{"compound": "NbPt5P", "space_group": "P4/mmm", "method": "DFT (PBEsol)", "theoretical band gap [eV]": 0.00}
{"compound": "ScGaS3", "space_group": "P-3m1", "method": "hybrid DFT (HSE06)", "theoretical band gap [eV]": 1.86}